film of trigonal Ti2O (10-10) on orthorhombic P2O5 (100)
functional: r2SCAN+rVV10
remark: this method failed a lab check: work of separation
work of separation per unit area: 2.64 J m-2

film of hexagonal YGa2 (10-11) on perovskite KTaO3 (110), fit 2
functional: r2SCAN+rVV10
remark: this method failed a lab check: work of separation
work of separation per unit area: 1.31 J m-2